Within GGA-PBEsol, the Si-terminated 3C-SiC(111) surface functionalized with ⅔ CN and ⅓ Cl is found to have a surface grafting energy of -0.000124 eV per site. Within r²SCAN, Li5O2(OH) (P-1) is found to have a theoretical lowest direct bandgap of 4.93 eV. Within r²SCAN, the (10-13) face of LaAuSn intermetallic (P6<sub>3</sub>mc) is found to have a specific surface energy of 1.01 J/m^2. MoS<sub>2</sub> with Nb impurities at 10^20.32 cm⁻³, grown at 1100 °C under conditions corresponding to 0.85 on a scale from anion-poor (0) to anion-rich (1) was studied in HSE06 defect energies with mass action, where its log10 of the hole concentration in cm⁻³ equals 19.59 and its supersaturation of the dopant equals -0.365 eV. Within BEEF-vdW, 2H-YCuO<sub>2</sub> is found to have a net magnetization of 0.00 μB per atom. In2TeO6 (P42/mnm) was studied in HSE, where its theoretical bandgap energy equals 2.53 eV. Ni<sub>6</sub>InSbH<sub>2</sub> (Fm-3m) (NM calculation) was studied in r²SCAN, where its formation energy equals -0.12 eV atom⁻¹. zinc nickel fluoride (ZnNiF<sub>6</sub>) (R-3) was studied in r2SCAN+rVV10, where its mass density equals 4.61 g/cm3, its energy relative to competing phases equals -99 meV atom⁻¹ and its E<sub>coh</sub> equals 3.58 eV atom⁻¹. The (111) face of PtIn<sub>2</sub> intermetallic (Fm-3m) was studied in r2SCAN+rVV10, where its specific surface energy equals 1.08 J/m^2. Within VASP (PBE), P in Si(001) under Br at Δμ = −0.5 eV is found to have a surface energy (E<sub>surf</sub>) of 0.805 J/m^2, a Δμ at which the surface clears of -0.938 eV, an average surface stress of -0.0959 N/m, a distance from a phase boundary of 0.40 eV and an E<sub>seg</sub> of -1.05 eV. CsZr2Te3 (P-6m2) was studied in r²SCAN (remark: the magnetic order is undecided), where its net magnetization equals 0.19 μB per atom. Within r²SCAN, the delta-MoN(10-11) surface (P6<sub>3</sub>mc) is found to have a specific surface energy of 2.33 J/m^2.